Relaxed structures from a DFT study of MoO2Cl2 adsorbed on GaN(10-10), with one F on each top Ga and one H on each top N

They can include metastable forms and reference structures, such as a clean host or a free molecule. Learned potentials proposed many of the starting structures, and made any amorphous part.

A slab (Cl2F12Ga48H12MoN48O2), relaxed in r2SCAN+rVV10 with the first 60 atoms held:
125
Lattice="10.8451 0 0 -4.9375 9.0948 0 0 0 33" pbc="T T F"
F 1.775 0.061 5
F 4.566 1.577 5.001
F 7.358 3.093 5.001
F -0.695 4.609 5
F 2.098 6.124 5
F 4.889 7.641 5
H 8.356 1.256 5.646
H 0.303 2.772 5.646
H 3.095 4.287 5.646
H 5.887 5.803 5.646
H -2.166 7.319 5.646
H 0.626 8.835 5.646
Ga 1.409 0.735 6.594
N 8.537 0.923 6.599
Ga 4.201 2.25 6.594
N 0.484 2.439 6.599
Ga 6.993 3.766 6.594
N 3.276 3.954 6.599
Ga -1.06 5.282 6.594
N 6.068 5.47 6.599
Ga 1.732 6.798 6.594
N -1.985 6.986 6.599
Ga 4.524 8.314 6.594
N 0.807 8.502 6.599
Ga 6.811 0.772 7.478
N 3.098 0.953 7.52
Ga -1.242 2.288 7.478
N 5.89 2.469 7.52
Ga 1.55 3.803 7.478
N -2.163 3.984 7.52
Ga 4.343 5.319 7.478
N 0.629 5.5 7.52
Ga -3.711 6.835 7.478
N 3.421 7.016 7.52
Ga -0.918 8.351 7.478
N -4.632 8.532 7.52
Ga 0 0 9.345
N 7.122 0.199 9.311
Ga 2.792 1.516 9.345
N -0.931 1.714 9.311
Ga 5.585 3.031 9.345
N 1.862 3.23 9.311
Ga -2.469 4.547 9.345
N 4.654 4.746 9.312
Ga 0.324 6.063 9.345
N -3.399 6.262 9.311
Ga 3.116 7.579 9.345
N -0.607 7.777 9.311
Ga 5.423 0 10.237
Ga 8.214 1.516 10.238
Ga 0.162 3.032 10.237
Ga 2.954 4.548 10.237
Ga 5.746 6.063 10.238
Ga -2.307 7.579 10.237
N 1.7 0.198 10.264
N 4.492 1.714 10.264
N 7.284 3.23 10.265
N -0.769 4.745 10.264
N 2.023 6.261 10.264
N 4.816 7.777 10.264
Ga 1.396 0.758 12.095
N 8.519 0.954 12.068
Ga 4.188 2.274 12.096
N 0.466 2.471 12.068
Ga 6.978 3.79 12.096
N 3.258 3.987 12.067
Ga -1.073 5.305 12.096
N 6.05 5.504 12.072
Ga 1.72 6.823 12.094
N -2.003 7.018 12.071
Ga 4.512 8.337 12.096
N 0.789 8.535 12.069
Ga 6.818 0.761 12.986
N 3.096 0.954 13.021
Ga -1.236 2.275 12.985
N 5.886 2.473 13.022
Ga 1.558 3.791 12.984
N 8.678 3.988 13.017
Ga 4.347 5.306 12.986
N 0.63 5.505 13.016
Ga -3.702 6.819 12.992
N 3.419 7.019 13.02
Ga -0.911 8.337 12.985
N -4.631 8.532 13.021
Ga 10.835 0.017 14.85
N 7.122 0.197 14.807
N 9.916 1.709 14.806
N 1.867 3.226 14.806
N 4.652 4.743 14.81
Ga 0.323 6.078 14.848
N 7.449 6.252 14.826
N -0.606 7.773 14.815
Ga 2.784 1.533 14.852
Ga 5.575 3.049 14.857
Ga 8.369 4.549 14.854
Ga 3.104 7.598 14.851
N 1.718 0.163 15.733
Ga 8.228 1.495 15.739
N 4.505 1.684 15.729
Ga 0.176 3.005 15.725
N 7.296 3.192 15.725
Ga 2.963 4.526 15.738
N -0.739 4.707 15.693
Ga 5.744 6.048 15.732
N 2.043 6.232 15.731
Ga -2.296 7.56 15.72
N 4.829 7.753 15.719
Ga 0.498 9.082 15.731
H 1.535 0.497 16.686
H 4.327 2.014 16.684
H 7.177 3.516 16.693
H -0.919 4.98 16.662
H 1.855 6.554 16.687
H 4.65 8.08 16.675
F 8.597 0.79 17.317
F 0.542 2.34 17.323
F 3.32 3.845 17.33
F 0.846 8.443 17.341
F 6.023 5.456 17.369
F -1.907 6.938 17.361
O 8.489 4.316 18.172
Cl 0.324 5.857 19.098
Mo -1.863 5.364 19.41
Cl -3.341 6.978 19.953
O -1.848 4.418 20.783

A slab (Cl2F12Ga48H12MoN48O2), relaxed in r2SCAN+rVV10 with the first 60 atoms held:
125
Lattice="10.8451 0 0 -4.9375 9.0948 0 0 0 33" pbc="T T F"
F 1.775 0.061 5
F 4.566 1.577 5.001
F 7.358 3.093 5.001
F -0.695 4.609 5
F 2.098 6.124 5
F 4.889 7.641 5
H 8.356 1.256 5.646
H 0.303 2.772 5.646
H 3.095 4.287 5.646
H 5.887 5.803 5.646
H -2.166 7.319 5.646
H 0.626 8.835 5.646
Ga 1.409 0.735 6.594
N 8.537 0.923 6.599
Ga 4.201 2.25 6.594
N 0.484 2.439 6.599
Ga 6.993 3.766 6.594
N 3.276 3.954 6.599
Ga -1.06 5.282 6.594
N 6.068 5.47 6.599
Ga 1.732 6.798 6.594
N -1.985 6.986 6.599
Ga 4.524 8.314 6.594
N 0.807 8.502 6.599
Ga 6.811 0.772 7.478
N 3.098 0.953 7.52
Ga -1.242 2.288 7.478
N 5.89 2.469 7.52
Ga 1.55 3.803 7.478
N -2.163 3.984 7.52
Ga 4.343 5.319 7.478
N 0.629 5.5 7.52
Ga -3.711 6.835 7.478
N 3.421 7.016 7.52
Ga -0.918 8.351 7.478
N -4.632 8.532 7.52
Ga 0 0 9.345
N 7.122 0.199 9.311
Ga 2.792 1.516 9.345
N -0.931 1.714 9.311
Ga 5.585 3.031 9.345
N 1.862 3.23 9.311
Ga -2.469 4.547 9.345
N 4.654 4.746 9.312
Ga 0.324 6.063 9.345
N -3.399 6.262 9.311
Ga 3.116 7.579 9.345
N -0.607 7.777 9.311
Ga 5.423 0 10.237
Ga 8.214 1.516 10.238
Ga 0.162 3.032 10.237
Ga 2.954 4.548 10.237
Ga 5.746 6.063 10.238
Ga -2.307 7.579 10.237
N 1.7 0.198 10.264
N 4.492 1.714 10.264
N 7.284 3.23 10.265
N -0.769 4.745 10.264
N 2.023 6.261 10.264
N 4.816 7.777 10.264
Ga 1.397 0.76 12.096
N 8.516 0.954 12.07
Ga 4.188 2.274 12.097
N 0.468 2.473 12.069
Ga 6.979 3.789 12.097
N 3.261 3.989 12.071
Ga -1.071 5.305 12.096
N 6.049 5.501 12.067
Ga 1.719 6.822 12.097
N -1.999 7.019 12.065
Ga 4.51 8.337 12.096
N 0.787 8.534 12.071
Ga 6.815 0.759 12.989
N 3.098 0.956 13.022
Ga -1.234 2.273 12.985
N 5.887 2.473 13.025
Ga 1.559 3.793 12.988
N -2.164 3.986 13.016
Ga 4.351 5.307 12.989
N 0.628 5.506 13.024
Ga -3.701 6.823 12.972
N 3.419 7.018 13.024
Ga -0.913 8.337 12.99
N -4.633 8.534 13.016
Ga -0.007 0.017 14.85
N 7.115 0.193 14.813
N -0.928 1.709 14.807
N 1.871 3.233 14.81
Ga -2.472 4.553 14.849
N 4.666 4.746 14.822
N -3.392 6.253 14.79
N -0.615 7.768 14.821
Ga 2.786 1.535 14.856
Ga 5.578 3.043 14.861
Ga 0.318 6.077 14.859
Ga 3.102 7.597 14.857
N 1.719 0.172 15.714
Ga 8.229 1.491 15.735
N 4.509 1.682 15.738
Ga 0.176 3.006 15.731
N 7.303 3.193 15.724
Ga 2.966 4.53 15.74
N -0.747 4.712 15.718
Ga 5.762 6.065 15.697
N 2.041 6.231 15.737
Ga -2.311 7.561 15.722
N 4.829 7.747 15.718
Ga 0.492 9.073 15.742
H 1.524 0.461 16.681
H 4.327 2.015 16.692
H 7.183 3.498 16.697
H -0.93 4.961 16.698
H 1.862 6.562 16.692
H 4.692 8.065 16.685
F 8.567 0.798 17.322
F 0.57 2.355 17.321
F 3.401 3.885 17.328
F 6.262 5.494 17.333
F 0.799 8.361 17.331
O -2.107 6.926 17.424
Cl -2.171 4.204 18.686
Cl -4.404 8.253 18.705
Mo -2.965 6.405 18.959
F 6.503 5.672 19.96
O -1.939 6.951 20.136
